PBEsol gives Fe4CoGe2 [R-3m, No. 166] an a-axis resistivity at room temperature of 16 μΩ·cm and an electrical resistivity along the c axis at room temperature of 42 μΩ·cm.